First-principles data

Task: estimate the r2SCAN result for PdPt in I41/amd.
Answer: unscreened plasma frequency 6.35 eV, Fermi velocity v_F (rms) 4.42 ×10⁵ m/s, ρ_0 × λ 6.57 ×10⁻¹⁶ Ω m², minimum unscreened plasma frequency 5.85 eV, highest plasma frequency ω_p in any direction 6.58 eV and resistivity scaling figure of merit ρλ for the best axis 6.23 ×10⁻¹⁶ Ω m²

Q: What does r2SCAN give for FePt2 in P63/mmc?
A: The distance between the nearest iron and platinum atoms is 2.51 Å and the nearest-neighbour Pt–Pt distance is 2.68 Å.

Task: estimate the r2SCAN result for Mg6Ni2Sn in Immm.
Answer: V/N 19.1 Å3/atom

Q: What does r2SCAN+rVV10 give for Ba6BiS2I3 in C2/m?
A: The 3p orbital population per S atom (occupied states) is 5.4, the S 3p-band center vs. E_F (occupied states) is -4.02 eV, the 5p orbital population per I atom (occupied states) is 5.7 and the I 5p-band center vs. E_F (occupied states) is -5.50 eV.